formula & space group & system & method & formation energy [eV] \\
\hline
Al2RuMo5 & P-4m2, no. 115 & neutral Al antisite on the Mo site (Al_Mo) (site 1 of 2), 32-atom cell, from the pure elements & PET-MAD-S 1.6 (machine-learned potential) & -0.21 \\